the transition state of the gas-phase protolysis Ta(N(CH3)2)5 + N2H4 → Ta(N(CH3)2)4(NH2NH) + HN(CH3)2, singlet path by ωB97X-D3(BJ) → absolute value of the imaginary frequency 1395 cm-1, Hirshfeld partial charge summed over the first reactant's atoms 0.00 e